Q: What does r2SCAN on PBEsol geometries give for amorphous Ta2N (melt-quenched) (remark: a learned potential made the glass)?
A: The approximate tantalum share of the summed partial densities of states at the Fermi energy is 94 % and the approximate nitrogen share of the summed partial densities of states at the Fermi energy is 6 %.

Q: What does r2SCAN on PBEsol geometries give for randomly placed Cl atoms on Ir sites in IrAl (Pm-3m) (2.8 per 100 lattice sites, or 6% of the Ir sites) (remark: many defects may have changed form on relaxing)?
A: The estimated relative weight of Ir states in the Fermi-level PDOS is 95 %, the estimated relative weight of Al states in the Fermi-level PDOS is 3 % and the estimated relative weight of Cl states in the Fermi-level PDOS is 2 %.

Task: estimate the r2SCAN on PBEsol geometries result for a random distribution of nickel vacancies in intermetallic Ni2Al3 (P-3m1) (concentration 8% on the nickel sublattice, 3.0 per 100 sites overall).
Answer: estimated relative weight of Al states in the Fermi-level PDOS 17 % and estimated relative weight of Ni states in the Fermi-level PDOS 83 %

Task: estimate the r2SCAN on PBEsol geometries result for amorphous Mo80O20 (a-Mo80O20) (generated by melt quenching) (remark: a learned potential made the glass).
Answer: approximate molybdenum share of the summed partial densities of states at the Fermi energy 97 % and approximate oxygen share of the summed partial densities of states at the Fermi energy 3 %

Q: What does r2SCAN on PBEsol geometries give for a random distribution of nitrogen vacancies in TiN (titanium nitride) (Fm-3m) (concentration 24% on the nitrogen sublattice, 12.0 per 100 sites overall)?
A: The estimated relative weight of Ti states in the Fermi-level PDOS is 94 % and the estimated relative weight of N states in the Fermi-level PDOS is 6 %.

Task: estimate the r2SCAN on PBEsol geometries result for a random distribution of molybdenum vacancies in intermetallic Mo3Al (Pm-3n) (concentration 8% on the molybdenum sublattice, 6.2 per 100 sites overall).
Answer: estimated relative weight of Al states in the Fermi-level PDOS 1 % and estimated relative weight of Mo states in the Fermi-level PDOS 99 %

Q: What does r2SCAN on PBEsol geometries give for amorphous TaN (a-TaN) (generated by melt quenching) (remark: a learned potential made the glass)?
A: The approximate tantalum share of the summed partial densities of states at the Fermi energy is 88 % and the approximate nitrogen share of the summed partial densities of states at the Fermi energy is 12 %.

Task: estimate the r2SCAN on PBEsol geometries result for amorphous NiAl (a-NiAl) (generated by melt quenching) (remark: a learned potential made the glass).
Answer: approximate nickel share of the summed partial densities of states at the Fermi energy 91 % and approximate aluminum share of the summed partial densities of states at the Fermi energy 9 %

Q: What does r2SCAN on PBEsol geometries give for randomly located nitrogen interstitial defects (N_i) in MoSi2 (molybdenum silicide) (I4/mmm) (N_defects/N_sites = 5.8/100)?
A: The estimated relative weight of Mo states in the Fermi-level PDOS is 85 %, the estimated relative weight of Si states in the Fermi-level PDOS is 12 % and the estimated relative weight of N states in the Fermi-level PDOS is 3 %.

Task: estimate the r2SCAN on PBEsol geometries result for nickel atoms randomly occupying silicon lattice sites in NiSi2 (nickel silicide) (Fm-3m) (concentration 4% on the silicon sublattice, 2.9 per 100 sites overall).
Answer: estimated relative weight of Ni states in the Fermi-level PDOS 71 % and estimated relative weight of Si states in the Fermi-level PDOS 29 %

Q: What does r2SCAN on PBEsol geometries give for copper atoms randomly occupying aluminum lattice sites in intermetallic CuAl (C2/m) (concentration 24% on the aluminum sublattice, 12.0 per 100 sites overall) (remark: a cell changed shape, which a film might not allow)?
A: The estimated relative weight of Al states in the Fermi-level PDOS is 17 % and the estimated relative weight of Cu states in the Fermi-level PDOS is 83 %.

Task: estimate the r2SCAN on PBEsol geometries result for a random distribution of nitrogen vacancies in ZrN (zirconium nitride) (Fm-3m) (concentration 12% on the nitrogen sublattice, 5.8 per 100 sites overall).
Answer: estimated relative weight of Zr states in the Fermi-level PDOS 85 % and estimated relative weight of N states in the Fermi-level PDOS 15 %

Q: What does r2SCAN on PBEsol geometries give for phosphorus atoms randomly occupying silicon lattice sites in NiSi (nickel silicide) (Pnma) (concentration 6% on the silicon sublattice, 3.1 per 100 sites overall)?
A: The estimated relative weight of Ni states in the Fermi-level PDOS is 80 %, the estimated relative weight of Si states in the Fermi-level PDOS is 18 % and the estimated relative weight of P states in the Fermi-level PDOS is 2 %.

Q: What does r2SCAN on PBEsol geometries give for tungsten atoms randomly occupying aluminum lattice sites in intermetallic RuAl (Pm-3m) (concentration 6% on the aluminum sublattice, 2.8 per 100 sites overall)?
A: The estimated relative weight of Ru states in the Fermi-level PDOS is 99 %, the estimated relative weight of Al states in the Fermi-level PDOS is 0.0 % and the estimated relative weight of W states in the Fermi-level PDOS is 1 %.

Task: estimate the r2SCAN on PBEsol geometries result for tungsten atoms randomly occupying silicon lattice sites in W5Si3 (tungsten silicide) (I4/mcm) (concentration 17% on the silicon sublattice, 6.2 per 100 sites overall).
Answer: estimated relative weight of Si states in the Fermi-level PDOS 1 % and estimated relative weight of W states in the Fermi-level PDOS 99 %

Q: What does r2SCAN on PBEsol geometries give for silicon atoms randomly occupying tantalum lattice sites in TaC (tantalum carbide) (Fm-3m) (concentration 12% on the tantalum sublattice, 5.8 per 100 sites overall)?
A: The estimated relative weight of Ta states in the Fermi-level PDOS is 80 %, the estimated relative weight of C states in the Fermi-level PDOS is 16 % and the estimated relative weight of Si states in the Fermi-level PDOS is 3 %.

Q: What does r2SCAN on PBEsol geometries give for antisite mixing between the sublattices of intermetallic Al8Mo3 (C2/m) (S_LRO = 0.01, versus 1 for the ordered crystal and 0 for random site occupancy) (remark: a cell changed shape, which a film might not allow)?
A: The estimated relative weight of Al states in the Fermi-level PDOS is 15 % and the estimated relative weight of Mo states in the Fermi-level PDOS is 85 %.

Task: estimate the r2SCAN on PBEsol geometries result for tantalum atoms randomly occupying silicon lattice sites in TaSi2 (tantalum silicide) (P6222) (concentration 9% on the silicon sublattice, 5.8 per 100 sites overall).
Answer: estimated relative weight of Ta states in the Fermi-level PDOS 87 % and estimated relative weight of Si states in the Fermi-level PDOS 13 %

Task: estimate the r2SCAN on PBEsol geometries result for a random distribution of silicon vacancies in IrSi (iridium silicide) (Pnma) (concentration 6% on the silicon sublattice, 3.0 per 100 sites overall) (remark: a cell changed shape, which a film might not allow).
Answer: estimated relative weight of Si states in the Fermi-level PDOS 8 % and estimated relative weight of Ir states in the Fermi-level PDOS 92 %

Task: estimate the r2SCAN on PBEsol geometries result for randomly located nitrogen interstitial defects (N_i) in Ti (P63/mmc) (N_defects/N_sites = 6.2/100).
Answer: estimated relative weight of Ti states in the Fermi-level PDOS 100 % and estimated relative weight of N states in the Fermi-level PDOS 0.0 %

Task: estimate the r2SCAN on PBEsol geometries result for antisite mixing between the sublattices of HfSi2 (hafnium silicide) (Cmcm) (S_LRO = 0.76, versus 1 for the ordered crystal and 0 for random site occupancy) (remark: the lattice partly rebuilt itself on relaxing).
Answer: estimated relative weight of Hf states in the Fermi-level PDOS 69 % and estimated relative weight of Si states in the Fermi-level PDOS 31 %

Task: estimate the r2SCAN on PBEsol geometries result for randomly placed P atoms on W sites in W (Im-3m) (3.0 per 100 lattice sites).
Answer: estimated relative weight of W states in the Fermi-level PDOS 99 % and estimated relative weight of P states in the Fermi-level PDOS 1 %

Task: estimate the r2SCAN on PBEsol geometries result for amorphous Pd2Si (melt-quenched) (remark: a learned potential made the glass).
Answer: approximate palladium share of the summed partial densities of states at the Fermi energy 86 % and approximate silicon share of the summed partial densities of states at the Fermi energy 14 %

Q: What does r2SCAN on PBEsol geometries give for chlorine atoms randomly occupying carbon lattice sites in WC (tungsten carbide) (P-6m2) (concentration 6% on the carbon sublattice, 2.9 per 100 sites overall)?
A: The estimated relative weight of W states in the Fermi-level PDOS is 98 %, the estimated relative weight of C states in the Fermi-level PDOS is 2 % and the estimated relative weight of Cl states in the Fermi-level PDOS is 0.0 %.